{"formula": "Ir(111), with a quarter layer of O in fcc hollows (2×2)", "case": "surface Ir atom (bonded to H and 9 Ir; 1.2 Å below the adsorbate-free surface's top heavy atom) beside reacted HCl (split into Cl (on Ir) and H (on Ir)), coverage 0.98 per nm²", "xc": "PBEsol ΔSCF on r²SCAN+rVV10 geometries", "remark": "other products may be lower", "core-level Ir 4f7/2 binding energy (from the Fermi level, calibrated to one measured line) [eV]": 60.40, "core-level Ir 4f7/2 binding-energy shift (relative to the substrate's own line) [eV]": -0.41}